DFT results

We ran PBEsol on interstitial F at the metastable form of the coincidence interface of RuAl(110) with O-terminated α-quartz SiO2(0001) (area per solute 1.26 nm², supercell with 10:6 surface cells, rotation angle 0°, in-plane strains in SiO2 of 1.1% and -1%) (remark: not checked against measurements; an idealized interface, with no sites tried inside the SiO2; the partner has distorted; the clean interface may be only metastable; the interface was relaxed in a higher electronic state) and found that its interstitial segregation energy from bulk RuAl at the lowest-energy segregation site (negative if exothermic) is -5.21 eV.

When interstitial C at the RuAl(110)/N-terminated TiN(111) interface (area per solute 1.64 nm², supercell with 13:21 surface cells, rotation angle 11.3°, in-plane strains in TiN of 1.7% and -1.2%) is calculated with r2SCAN (remark: not checked against measurements; an idealized interface, with no sites tried inside the TiN), the interstitial segregation energy from bulk RuAl at the lowest-energy segregation site (negative if exothermic) is -0.27 eV.

When interstitial H at the Σ9 (221)[1-10] STGB in RuAl (CsCl type) (one impurity atom per 0.80 nm²) is calculated with RPBE (remark: not checked against measurements), the interstitial segregation energy from bulk RuAl at the lowest-energy segregation site (negative if exothermic) is -0.39 eV.